Computed values

We ran r2SCAN+rVV10 on a (110)-oriented surface of Ag₂HgSiTe₃S (Cm, #8) and found that its γ_surf is 0.37 J/m^2. When a (110)-oriented surface of Pd₂AgAl (Fm3̄m, #225) is calculated with r²SCAN, the γ_surf is 1.26 J/m^2. We ran r²SCAN on a (100)-oriented surface of Fe₂Co₃Si (Cmmm, #65) and found that its vacuum work function is 4.87 eV. When HfTi₂O₆ (C2/m, #12) is calculated with r2SCAN+rVV10, the E_f is -3.47 eV atom⁻¹.